DFT results

## Sc3Rh4Ga [R-3m, rhombohedral], neutral gallium-on-scandium antisite defect (GaSc) (14-fold site), 32 atoms per supercell, pure elements as reference
HSE06 results
remark: doubtful: it includes the strain energy of another functional's geometry
E_f: 0.73 eV